Calculations on a sheet of Al2B4N5P (R3) (1 layer) with HSE12s yield a computed energy gap of 2.99 eV.
Calculations on a (110) slab of Cd1 Mg1 Te2 (Pmc2_1, no. 26) (11.9 Å thin film) with r2SCAN+D4 yield a γ_surf of 0.37 J/m^2.
Calculations on a (11-20) slab of Al1 Co1 Rh1 Ru1 (P3m1, no. 156) (5.4 Å thin film) with HSE06 hybrid DFT yield a computed energy gap of 0.00 eV.
Calculations on silicon on the tin site in Ru2 Sn1 Zr1 (Fm-3m, no. 225) (sublattice concentration 1/8) with r2SCAN meta-GGA yield a substitution energy of -0.30 eV.
Calculations on a neutral phosphorus antisite on the antimony site (site 2 of 4) in Al2 Ga1 P1 Sb2 (P1, no. 1) (24-atom supercell) with PBE0 yield a computed widest gap in the density of states around EF of 1.649 eV and a computed HOMO-LUMO gap of 1.649 eV.
With SCAN+rVV10, we obtain for B1 Mg2 Pt6 (P4/mmm, no. 123) an electronic DOS in a window of about ±0.4 eV centered on the Fermi energy of 0.488 states/eV per atom.
With GGA-PBEsol, we obtain for a (010) slab of Lu2 S2 Te1 (Immm, no. 71) (7.8 Å thin film) a γ_surf of 0.47 J/m^2.
Calculations on a (101) slab of Br2 Cl4 Cs2 Ir1 (I4/mmm, no. 139) (11.9 Å thin film) with MACE-MPA-0 (machine-learned potential) yield a γ_surf of 0.08 J/m^2.